| Formula | Symmetry | lab value | Theory | Bulk modulus B0 [GPa] |
|---|---|---|---|---|
| InScN2 | #12 | - | MACE-MPA-0 (machine-learned potential) | 172 |
| TaSiC2 | P63mc | - | PET-OMat-S (machine-learned potential) | 190 |
| Sn2NiCo2S2 | #12 | - | SevenNet-l3i5 (machine-learned potential) | 80 |
| Bi2InSbTe6 | Pm | - | MACE-MPA-0+D3(BJ) (machine-learned potential) | 35 |
| Hf2GeN2O3 | Cmc21 | - | MACE-MPA-0+D3(BJ) (machine-learned potential) | 137 |
| BiAg5 | #155 | - | PET-OMat-S (machine-learned potential) | 69 |
| PtNiGeSi | P21/m | - | MACE-MPA-0 (machine-learned potential) | 146 |
| Ge3Si3N8 | #9 | - | MACE-MPA-0 (machine-learned potential) | 183 |
| MoWS2Te2 | #8 | - | PET-OMAD-S+D3(BJ) (machine-learned potential) | 66 |
| AuLi2P | #194 | - | GGA-PBE | 61 |
| magnesium metasilicate (MgSiO3) | #12 | MgSiO3 (perovskite, Pnma): bulk modulus 258 GPa (powder, isothermal, pressure derivative assumed 4, static compression) | MACE-MPA-0 (machine-learned potential) | 170 |
| TiW2Ta2C5 | #139 | - | GGA-PBEsol | 347 |
| half-Heusler NiTiSi | - | - | GGA-PBEsol | 171 |
| CdPbTe2 | #166 | - | GGA-PBE | 44 |
| GaCo4Be2Ge | #166 | - | PET-OMat-S (machine-learned potential) | 199 |
| AlGa2In2P4As | #8 | - | GFN1-xTB (tight binding) | 69 |
| Ti2Ni3MnO8 | #166 | - | rigid-ion Morse (force field) | 162 |
| Al2InP2As | #156 | - | SevenNet-0 (machine-learned potential) | 70 |
| PbRuSr2O6 | #12 | - | MACE-MPA-0 (machine-learned potential) | 109 |
| NiIrRuPdSi8 | #10 | - | PET-OMat-S (machine-learned potential) | 152 |
| Ni3FeLu2B4C2 | #21 | - | PET-OMat-S (machine-learned potential) | 189 |
| Ga5InTe6 | #8 | - | SevenNet-0+D3(BJ) (machine-learned potential) | 25 |
| GaInN2 | #12 | - | GGA-PBE | 177 |
| Al3GaTi3Zr | #6 | - | MACE-MPA-0 (machine-learned potential) | 117 |